Computed values

Within rev-vdW-DF2, GeBiSbTe4 (R3m) is found to have a mean atomic volume of 31.8 Å3/atom.

Within PET-OMAD-S (machine-learned potential), a hexagonal CrTaC2(11-20) slab (P-6m2, hexagonal) (5.4 Å film) is found to have a surface energy σ of 2.15 J/m2.

In experiments on the (111) surface of W (Im-3m), the work function is 4.49 eV (bcc, (111) face, mean of 11 values, field emission). Within PBE, the (111) surface of W (Im-3m) (7.3 Å film) is found to have an E_vac − EF of 4.22 eV.

Within r²SCAN+rVV10, a neutral Nb interstitial in NbMoSe4 (P-6m2) (24-atom cell) (remark: doubtful) is found to have a near-Fermi-level density of states (DOS, window half-width ≈ 0.4 eV) of 0.311 states/eV per atom.

A Sc-for-Zr substitution (site 2 of 2) in orthorhombic ordered Hf0.25Zr0.75O2 (Pmm2, orthorhombic) (1 in 6) was studied in PBE (remark: doubtful), where its total magnetic moment per cell equals 0.323 μB and its largest atomic spin magnetic moment equals 0.026 μB.

In the lab, Co2Si (Pnma) shows a formation enthalpy of -115 kJ/mol, or -0.399 eV/atom (298 K). Co2Si (Pnma) was studied in PET-OMat-S (machine-learned potential), where its heat of formation equals -0.46 eV per atom.

Hf6Ni16Ge7 (Fm-3m) was studied in PBEsol, where its heat of formation equals -0.66 eV per atom.

CdZnAlGa3O8 (Cm) was studied in PBE, where its ρ_calc equals 5.792 g/cm3, its average nearest-neighbor distance ⟨dNN⟩ equals 1.927 Å, its lattice parameter a equals 10.33 Å, its b equals 6.116 Å, its c-axis length equals 5.949 Å and its β (conventional cell) equals 124.3 deg.

Within EAM (force field), hexagonal ordered Zr0.25Ti0.75 (P6_3/mmc, hexagonal) is found to have a mean atomic volume of 18.9 Å3/atom.

tetragonal ordered Mg0.5Zn0.5O (P-4m2, tetragonal) was studied in PBEsol, where its bulk modulus K equals 131 GPa.

an orthorhombic AlGa2As3(100) slab (Imm2, orthorhombic) (6.1 Å film) was studied in rSCAN, where its ionisation energy equals 5.45 eV.

Within r2SCAN, a 2D sheet of trigonal ordered Hf0.75Ti0.25S2 (P-3m1, trigonal) (3 layers) is found to have an E_vac − E_CBM of 5.61 eV.

Within PBE+D3(BJ), a 2D sheet of 1T-VTe2 (5 layers) is found to have a cleavage energy of 0.66 J/m2.

Within PET-OMAD-S (machine-learned potential), the (11-20) surface of MgCdAsCl (P3m1) (8.8 Å film) is found to have a surface energy σ of 0.17 J/m2.

Hg2Mg5ZnS4Se4 (P1) was studied in PBE, where its hole effective mass (harmonic mean over directions) equals 0.420 m_e and its alloy formation enthalpy from the Cm parent compounds HgZn3S2Se2 and HgMg3S2Se2 equals 8.691 meV per atom.

Within PBE, the (001) surface of B33 ZrNi (Cmcm) (4.0 Å film) is found to have an E_vac − EF of 3.92 eV.

A (001) slab of PtCo (about 9 Å thick ({10-10} on the underlying hexagonal axes)) was studied in PBEsol, where its E_vac − EF equals 5.40 eV.

A neutral Si vacancy (site 4 of 4) in MoSi4C5 (P3m1) (40-atom cell) was studied in GFN1-xTB (tight binding), where its near-Fermi-level density of states (DOS, window half-width ≈ 0.4 eV) equals 0.407 states/eV per atom.

In experiments on Ta2O5 (phase not stated), the electron affinity is 3.3 eV. an orthorhombic Ta2O5(010) slab (Cmmm, orthorhombic) (19.5 Å film) was studied in PBE, where its E_vac − E_CBM equals 4.54 eV.

Within optB88-vdW, a monoclinic W3V2(110) slab (C2/m, monoclinic) (12.3 Å film) (remark: doubtful: it includes the strain energy of another functional's geometry) is found to have a surface energy σ of 3.46 J/m2.

Within AM05, tetragonal ordered Hf0.5Zr0.5Ge0.5Si0.5O4 (I-4, tetragonal) is found to have a largest normal-mode wavenumber at the simulation cell's Brillouin-zone center of 836.0 cm⁻¹.

When Fe (phase not stated) is measured, the mean surface energy is 2.1 J/m² (generally measured just below melting point). an ε-Fe(11-20) slab (4.9 Å film) was studied in EAM (force field), where its surface energy σ equals 1.71 J/m2.

a trigonal Al2GaAs2P(11-20) slab (P3m1, trigonal) (5.9 Å film) was studied in HSE06@PBE, where its E_vac − E_CBM equals 4.71 eV.

Within GFN1-xTB (tight binding), monoclinic ordered Sn0.1Si0.4Ge0.5 (Cm, monoclinic) is found to have a near-Fermi-level density of states (DOS, window half-width ≈ 0.4 eV) of 0.079 states/eV per atom.

D022 Al3Ti (I4/mmm, tetragonal) was studied in PET-OMat-S (machine-learned potential), where its mean atomic volume equals 15.8 Å3/atom.

N substituting for O (site 2 of 4) in Ba2SrZr2SnO9 (Cmmm) (1 in 18) was studied in PBE, where its lattice parameter a equals 5.949 Å, its b equals 17.78 Å, its c-axis length equals 4.200 Å, its average of the 2 shortest interatomic distances from the doping site equals 2.130 Å and its change in average atomic volume equals 0.758 %.

Within PBE, rhombohedral WHf4C5 (R-3m, rhombohedral) is found to have a near-Fermi-level density of states (DOS, window half-width ≈ 0.4 eV) of 0.208 states/eV per atom.

an ε-Ti2N(001) slab (9.1 Å film) was studied in PBEsol, where its near-Fermi-level density of states (DOS, window half-width ≈ 0.2 eV) equals 0.869 states/eV per atom.

tetragonal ordered GaAs0.2Sb0.8 (I-4m2, tetragonal) was studied in PBE, where its bulk modulus K equals 48 GPa.

Within PBE, a neutral In interstitial in GaIn2AsSb2 (P3m1) (24-atom cell) is found to have a largest displacement magnitude among host-lattice atoms of 2.667 Å.

Within PBE, a neutral Ba-site vacancy (site 2 of 2) in trigonal Ru2CaBa3O9 (P-3m1, trigonal) (30-atom cell, from the pure elements) (remark: doubtful: it includes the strain energy of another functional's geometry) is found to have a ΔEf of 6.10 eV.

Within PBE+D3(BJ), a 2D sheet of monoclinic InSb3Se3Te3 (Cm, monoclinic) (1 layer) (remark: doubtful) is found to have an ionisation energy of 5.33 eV.